Computed values

formula & space group & system & method & result \\
\hline
Rb2S4SnTh & P2/m & neutral Sn vacancy (V_Sn), 32-atom cell, from the pure elements & r2SCAN+D3(BJ) & formation energy 1.7 eV \\
pyrochlore-type La2O7Zr2 & - & Rh replacing Zr (Rh_Zr), 1 in 8 & HSE06 & theoretical gap between filled and empty levels 1.904 eV; net spin moment of the cell 1 μB; largest spin moment on one atom 0.686 μB \\
AuAg5 & P4/mmm & (110) surface, 8.2 Å film & HSE06 & theoretical band gap 0.0 eV \\
Ca3LaSn12 & P4/mmm & neutral Sn vacancy (V_Sn) (site 3 of 5), 32-atom cell, from the pure elements & MACE-MPA-0 (machine-learned potential) & formation energy 0.6 eV \\